DFT results

We ran DFT-r2SCAN on NaP (P2_12_12_1, no. 19) and found that its elastic stiffness C11 is 59.5 GPa, its elastic stiffness C12 is 20.6 GPa, its elastic stiffness C13 is 19.9 GPa, its elastic stiffness C22 is 49.0 GPa, its elastic stiffness C23 is 15.7 GPa and its elastic stiffness C33 is 51.0 GPa.

When CsCu3O2 (P-3m1, no. 164) is calculated with DFT-r2SCAN, the modulus of elasticity in shear is 10.0 GPa, the Young's modulus (Y) is 25.8 GPa, the Poisson's ratio (μ) is 0.30, the theoretical density is 4.68 g/cm³, the modulus of hydrostatic compression is 20.1 GPa and the universal anisotropy index (5G_V/G_R + K_V/K_R − 6) is 0.48.

When Sc4InSiC2 (P-6m2) is calculated with DFT-r2SCAN, the interband part of Im ε(ω) at a photon energy of 0.5 eV is 9.5, the interband part of Im ε(ω) at a photon energy of 0.75 eV is 9.9, the interband part of Im ε(ω) at a photon energy of 1 eV is 16, the interband part of Im ε(ω) at a photon energy of 1.25 eV is 18, the interband part of Im ε(ω) at a photon energy of 1.5 eV is 24 and the interband part of Im ε(ω) at a photon energy of 2 eV is 13.

When La4Mg5Co2 (P2/m, no. 10) is calculated with DFT-r2SCAN, the ρλ along the worst axis is 25.2 ×10⁻¹⁶ Ω m².

When Y2Pt2Sn (Cmmm, no. 65) is calculated with DFT-r2SCAN, the Bader partial charge averaged over Y sites is 1.75 e, the Bader partial charge averaged over Pt sites is -1.41 e and the Bader partial charge averaged over Sn sites is -0.68 e.

When antiperovskite La3InO (Pm-3m, no. 221) is calculated with r²SCAN+rVV10, the interband part of Im ε(ω) at a photon energy of 3 eV is 6.3 and the interband part of Im ε(ω) at a photon energy of 5 eV is 6.6.

When Na4DyPu3S8 (R-3m, no. 166) is calculated with r²SCAN shifted to the HSE06 gap, the refractive index at 589 nm (E ⊥ c) is 2.60 and the refractive index along the c axis at 589 nm is 2.18.

When Sr3Mg3Ga8 (Immm) is calculated with DFT-r2SCAN, the Bader partial charge averaged over Sr sites is 1.30 e, the Bader partial charge averaged over Mg sites is 1.02 e and the Bader partial charge averaged over Ga sites is -0.87 e.